DFT results

L12 PdPt3, (111) surface, 11.4 Å thick film by DFT (PBE) (remark: doubtful) → density of states within about 0.2 eV of the Fermi level 1.895 states/eV per atom
WMo6 (space group R-3), (11-20) surface, 17.6 Å thick film by r2SCAN meta-GGA → density of states within about 0.2 eV of the Fermi level 0.618 states/eV per atom
TiCrAlC (space group P-3m1), (10-10) surface, 12.8 Å thick film by DFT (PBEsol) (remark: doubtful) → density of states within about 0.2 eV of the Fermi level 0.824 states/eV per atom
ordered Zr0.5Ti0.5Te2 (space group P2/m) by DFT-LDA → density of states within about 0.2 eV of the Fermi level 0.392 states/eV per atom
face-centered cubic Ac, (110) surface, 7.8 Å thick film by DFT (PBEsol) (remark: doubtful) → density of states within about 0.2 eV of the Fermi level 1.677 states/eV per atom
CsCl-type LaZn (space group Pm-3m), (110) surface, 10.6 Å film by DFT (PBE) → density of states within about 0.2 eV of the Fermi level 1.040 states/eV per atom
MoSi2-type Au2Al (space group I4/mmm), (001) surface, 13.1 Å film by DFT (PBEsol) → density of states within about 0.2 eV of the Fermi level 0.273 states/eV per atom
ZrSeTe (space group P3m1), sheet, 3 layers by DFT-LDA → density of states within about 0.2 eV of the Fermi level 0.259 states/eV per atom
rutile WO2 (space group P42/mnm), (100) surface, 5.0 Å thick film by DFT (PBE) → density of states within about 0.2 eV of the Fermi level 0.543 states/eV per atom
HfTiSi4 (space group F222), (110) surface, 4.2 Å film by DFT (PBE) → density of states within about 0.2 eV of the Fermi level 0.434 states/eV per atom
ordered PtGe0.5Si0.5, slab model of the (100) surface, ~8 Å thick ({110} of the parent tetragonal lattice), outermost Ge replaced by Sn by RPBE → density of states within about 0.2 eV of the Fermi level 0.360 states/eV per atom
NbWO4, (100) film, about 10 Å thick ({110} on the underlying tetragonal axes) by r2SCAN meta-GGA → density of states within about 0.2 eV of the Fermi level 0.442 states/eV per atom
monoclinic CuF2, (010) surface, 9.3 Å thick film by DFT (PBE) (remark: doubtful) → density of states within about 0.2 eV of the Fermi level 1.152 states/eV per atom
Ta2BP (space group R-3m) by revPBE → density of states within about 0.2 eV of the Fermi level 0.371 states/eV per atom, mean Fermi velocity 4.549 10⁵ m/s
orthorhombic Cu2GeSe3, (100) surface, 7.9 Å thick film by r2SCAN meta-GGA → density of states within about 0.2 eV of the Fermi level 0.110 states/eV per atom
rhombohedral Bi, (0001) surface, 7.8 Å thick film by DFT-LDA → density of states within about 0.2 eV of the Fermi level 0.159 states/eV per atom